tetragonal TaP (I4$_{1}$md), (001) cleavage, NbAs prototype, cleavage through the 1.90 Å interlayer gap, complementary Ta and P terminations by RPBE on rescaled r²SCAN geometries (remark: not checked against measurements; may be of another magnetic state) → rigid work of separation (both faces together, unrelaxed) 4.66 J/m², peak traction (in rigid separation, estimated at r2SCAN's peak opening) 35.1 GPa
hexagonal TaN (P-62m), (10-10) cleavage, ε phase, cleaved between planes 1.50 Å apart, mixed Ta/N termination on one face and Ta termination on the other by r²SCAN+rVV10 on r²SCAN geometries (remark: not checked against measurements; r2SCAN probably overstates the clean faces' magnetism) → rigid work of separation (both faces together, unrelaxed) 7.89 J/m², peak traction (in rigid separation, estimated at r2SCAN's peak opening) 59.6 GPa
tetragonal TiO$_{2}$ (I4$_{1}$/amd), (101) cleavage, O-terminated on both sides, anatase, cleavage through a 1.18 Å gap between atomic planes by r²SCAN (remark: not checked against measurements) → rigid work of separation (both faces together, unrelaxed) 2.82 J/m², peak traction (in rigid separation) 24.9 GPa, opening at the peak traction 0.38 Å, rigid work of separation per broken bond 1.71 eV
cubic InAs (F-43m), (111) cleavage, interlayer spacing 2.65 Å at the cut, In termination on one face and As on the other by r²SCAN+rVV10 on r²SCAN geometries (remark: not checked against measurements; may depend on the slab's thickness) → rigid work of separation (both faces together, unrelaxed) 2.41 J/m²
trigonal SiO$_{2}$ (P3$_{1}$21), (11-20) cleavage, low-quartz structure, puckered cut whose two faces mesh to a depth of 1.05 Å, O atoms topmost on each by r²SCAN (remark: not checked against measurements; may depend on the slab's thickness) → rigid work of separation (both faces together, unrelaxed) 7.60 J/m², rigid work of separation per broken bond 5.46 eV
cubic FeAl (Pm-3m), (211) cleavage, cleavage across an interplanar gap of 1.16 Å, exposing Fe and Al atoms on each side by RPBE on rescaled r²SCAN geometries (remark: not checked against measurements) → rigid work of separation (both faces together, unrelaxed) 5.14 J/m², peak traction (in rigid separation, estimated at r2SCAN's peak opening) 32.0 GPa
melt-quenched W$_{2}$N film of about 10 Å thickness between two fcc Rh(111) crystals, most stable of 3 small sampled cells, bottom-to-top order, close-packed rows aligned, the two electrodes aligned by RPBE (remark: the same calculation in r2SCAN missed its lab check; a learned potential made the glass) → rigid work of separation (at the weakest rigid cut) 2.98 J/m², relaxed work of separation (at the weakest rigid cut) 2.86 J/m², rigid work of separation (between the lower Rh and the W2N) 4.90 J/m², rigid work of separation (between the W2N and the upper Rh) 5.12 J/m²
tetragonal Bi$_{2}$O$_{2}$Se (I4/mmm), (001) cleavage, anti-ThCr2Si2-type structure, cut between atomic planes 1.81 Å apart, with Se outermost on one side and Bi on the other by r²SCAN (remark: not checked against measurements; may depend on the slab's thickness) → rigid work of separation (both faces together, unrelaxed) 3.12 J/m², rigid work of separation per broken bond 0.74 eV